With LAK on r2SCAN geometries, we obtain for a metal with a share of the trapped electrons at an O vacancy (charge 0) in amorphous InGaZnO4 of low density (5.53 g/cm³) (remark: such values missed their lab check; a learned potential made the glass; some sites may ionize in a larger cell) a size of the quadrupole coupling C_Q of ⁶⁷Zn (mean over 11 sites where that is Zn) of 31.4 MHz, a size of the quadrupole coupling C_Q of ⁶⁷Zn (lowest of 11 sites where that is Zn) of 7.9 MHz, a size of the quadrupole coupling C_Q of ⁶⁷Zn (highest of 11 sites where that is Zn) of 48.0 MHz, a scatter (1σ) of the size of the quadrupole coupling C_Q of ⁶⁷Zn (over 11 sites where that is Zn) of 14.5 MHz, a size of the quadrupole coupling C_Q of ⁶⁷Zn (mean over the 5 sites where it's bonded to 2 O) of 42.4 MHz and a size of the quadrupole coupling C_Q of ⁶⁷Zn (mean over the 6 sites where it's bonded to 3 O) of 22.2 MHz.